{"compound": "cubic titanium trialuminide", "system": "+4.5% shear strain between [110] and [001]", "method": "optB86b-vdW", "remark": "without LO-TO splitting", "maximum zone-center phonon frequency (no LO-TO splitting) [cm^-1]": 363}
{"compound": "Hf2ZrS6", "space_group": "P-31m", "method": "rev-vdW-DF2", "atomic volume [Å³/atom]": 22.1}
{"compound": "CaZn2Se3", "space_group": "P3m1", "method": "PBEsol", "softest optical mode frequency at q = 0 (negative if unstable) [cm^-1]": 19.70, "direction-averaged optical dielectric constant": 6.386, "zero-frequency electronic refractive index (directional average)": 2.527}
{"compound": "Ni7Hg", "space_group": "#225", "method": "r2SCAN", "atomic volume [Å³/atom]": 11.7}
{"compound": "Mg2PdPtH8", "space_group": "C2/m", "method": "PET-MAD-S 1.6 (machine-learned potential)", "formation energy from the elements [eV/atom]": -0.18}
{"compound": "ScIn2AlN4", "space_group": "#82", "method": "PET-OMAD-S (machine-learned potential)", "bulk elastic modulus [GPa]": 148}
{"compound": "CsLi2TeBr", "space_group": "I4mm", "system": "on the lattice of CsLi2TeCl", "method": "PBEsol", "average nearest-neighbor distance [angstrom]": 2.879, "average Br-site bond length (4 nearest neighbors) [angstrom]": 2.661}
{"compound": "CrAlF6", "space_group": "#148", "method": "PBEsol", "remark": "doubtful", "direction-averaged hole mass mh (harmonic mean) [m_0]": 5.995}